DFT results

## tetragonal LaNiSb2 (P4/nmm, No. 129)
DFT-r2SCAN results
a: 4.419 Å
unit-cell edge length c: 10.10 Å
ρ: 7.426 g cm⁻³
mean nearest-neighbour distance: 2.873 Å

## Fe4CoSi2 (R-3m)
DFT-r2SCAN results
N(E) within ~0.2 eV of EF: 0.398 states/eV per atom
DOS spin polarization near EF: 15.97 %
maximum local spin moment: 2.514 Bohr magnetons